Calculated properties

Calculations on a free-standing (100) film of 3 cation layers cut from body-centred tetragonal (P42/mnm) AlN (indices based on a 5.3 × 5.3 × 3.1 Å unit cell, bare surfaces) with r2SCAN+rVV10 (remark: not checked against measurements) yield a surface stress component parallel to the 3.10 Å lattice vector (positive = tensile) of -3.15 N/m, a transverse surface stress (90° to the 3.10 Å cell axis, tensile > 0) of -3.58 N/m and a surface shear stress magnitude along the 3.10 Å cell vector of 0.00 N/m.